DFT results

[r2SCAN] CaAs₂O₆ (P3̄1m, no. 162): cell volume per atom = 11.5 Å3/atom
[r2SCAN] Ti₄TaN₄ (I4/m, no. 87): cell volume per atom = 10.6 Å3/atom
[r2SCAN] Ba₀.₈₉₂Ca₀.₁₀₈O (Fm3̄m, no. 225), configurationally random alloy: cell volume per atom = 20.5 Å3/atom
[r2SCAN] Te₀.₉₃₈Se₀.₀₆₂O₃ (R3̄c, no. 167), configurationally random alloy: cell volume per atom = 11.4 Å3/atom
[r2SCAN+U] Ca₀.₆₂₅La₀.₃₇₅VO₃ (Pnma, no. 62), configurationally random alloy: cell volume per atom = 11.3 Å3/atom
[r2SCAN] HfTi4N4 (I4/m): cell volume per atom = 10.9 Å3/atom
[r2SCAN] CuWO₃F₂ (P2₁/m, no. 11): cell volume per atom = 12.7 Å3/atom
[r2SCAN] Ta₀.₅Cr₁.₅AlC (P6₃/mmc, no. 194), configurationally random alloy: cell volume per atom = 12.2 Å3/atom